Calculated properties

An interstitial H atom neighboring a N self-interstitial in wurtzite GaN (charge 0, C1 symmetry, local vibrational mode: the 8th highest of 8, in a phonon gap) was studied in r²SCAN, where its normalized kinetic energy distribution (KED) weight in the mode for a neighboring N atom 1.02 Å away from the defect's H equals 0.52, its squared amplitude of the normalized mass-weighted eigenvector on a Ga atom 1.86 Å from the defect N equals 0.13, its mode kinetic energy fraction on the defect N equals 0.11, its mode kinetic energy fraction on the defect H equals 0.04, its squared amplitude of the normalized mass-weighted eigenvector on a Ga atom 1.87 Å from the defect N equals 0.03 and its fractional contribution to the mode kinetic energy from a Ga atom in the neighbourhood of the defect equals 0.03.